Computed values

Within r2SCAN on HSE06 geometries, Al on Hf's site next to N on O's site in HfO2 (space group Pca21) (charge +3, spin 1/2, on the O site with 3 Hf at a mean 2.10 Å, about C1 symmetry, nucleus: O with 1 Al at 1.89 Å and 3 Hf at 2.15 to 2.26 Å, 2.59 Å from the atom with the most spin) (remark: the electron may be partly the host's own; in a test radical the isotropic part was over 25% off the all-electron value) is found to have an isotropic ¹⁷O hyperfine coupling a of -1.20 MHz and an axial ¹⁷O hyperfine coupling b (A∥ = a + 2b) of -2.31 MHz. The germanium-silicon pair (Ge_{Zr}–Si_{Zr}) in monoclinic ZrO2 (space group P21/c) (charge -1, spin 1/2, about C1 symmetry, nucleus: O with 3 Zr at 2.12 to 2.19 Å, 2.57 Å from the atom with the most spin) was studied in DD-PBE0 on HSE06 geometries (remark: this charge is never the stable one), where its isotropic ¹⁷O hyperfine coupling a equals -71.1 MHz, its axial ¹⁷O hyperfine coupling b (A∥ = a + 2b) equals -13.0 MHz, its quadrupole coupling eQVzz/h of ¹⁷O equals -0.57 MHz and its net spin on the atom (in its Voronoi cell) equals 0.094 electrons.